DFT results

[DD-RSH-CAM + a hydrogenic model with r2SCAN's band mass] ordered Mg0.125Zn0.875Se in F-43m, La atom occupying a Zn lattice site (LaZn), an ordered alloy, on the 4b site with 4 Se neighbours at a mean 2.47 Å (remark: less sure for a partly filled d or f shell; this method missed its lab check): E(+/0) - E_VBM = 3.18 eV, E_CBM - E(+/0) = 0.02 eV
[rev-vdW-DF2] α-cristobalite SiO2(101) slab bearing 4.9 OCH3 per square nanometer of surface, band of the Si-O stretch of O bonded to C and Si (mixed with the O-C stretch of CH3 bonded to O; motion of the slab's own bonds; 8 modes per cell), 1.6 nm² cell (remark: such values missed their lab check in r2SCAN+rVV10; less sure, as it couples to atoms that were held): mean harmonic wavenumber weighted by IR intensity = 806 1/cm
[rev-vdW-DF2 on r2SCAN+rVV10 geometries] system of one O atom and an unsupported 1H-WSe2 monolayer with one vacant Se site in its upper face (remark: barely checked against measurements; a lower site may be missing): BE at the most stable site (vs. gas-phase atom, positive if bound) = 7.58 eV, energy relative to ½ O2, at its deepest site = -4.52 eV, energy relative to an adatom on the pristine sheet, at its deepest site = -4.87 eV
[rev-vdW-DF2] the reaction HCOOH* → HCO* + OH* on Mo(110) precovered with 1.1 PhMe per nm², 1.75 nm² cell (remark: not checked against measurements): energy of reaction with all species adsorbed separately = -1.46 eV